compound, method, remark, result
a-Sb59Te23Se18 (at.%), r2SCAN with HSE06's shift, "a learned potential made the glass; this method failed a lab check: Tauc gap, between like materials", calculated band gap energy by the Tauc method 0.488 eV
a-Ga11Ge25Sb13Te51 (at.%), r2SCAN+D3, a learned potential made the glass, formation energy per atom -0.0340 eV per atom
a-Sn6Ge50Te44 (at.%), r2SCAN+rVV10, a learned potential made the glass, mass per unit volume 5.603 g cm⁻³; Young modulus 35.8 GPa; average CN 3.13; average bond length d_avg 2.690 angstrom; formation energy per atom 0.0572 eV per atom
a-Si0.88Zr0.12O0.38N1.08, DFT-r2SCAN, a learned potential made the glass, static dielectric constant 9.48
a-(TiO2)0.667(Nb2O5)0.22(Ta2O5)0.113, r2SCAN+rVV10, a learned potential made the glass, mass per unit volume 4.937 g cm⁻³; Young modulus 106 GPa; ⟨CN_cation⟩ 5.71; average bond length d_avg 1.960 angstrom; formation energy per atom -3.08 eV per atom
a-Si0.64Ca0.36O0.534N0.737, r2SCAN+rVV10, a learned potential made the glass, mass per unit volume 2.909 g cm⁻³; Young modulus 124 GPa; ⟨CN_cation⟩ 4.77; average bond length d_avg 2.060 angstrom; formation energy per atom -2.03 eV per atom
a-Si20Sb28Te30Se22 (at.%), DFT-r2SCAN, a learned potential made the glass, static dielectric constant 17.7
a-Si0.82B0.09Sr0.09O0.59N0.85, r2SCAN+rVV10, a learned potential made the glass, mass per unit volume 2.990 g cm⁻³; Young modulus 154 GPa; ⟨CN_cation⟩ 4.17; average bond length d_avg 1.834 angstrom; formation energy per atom -1.79 eV per atom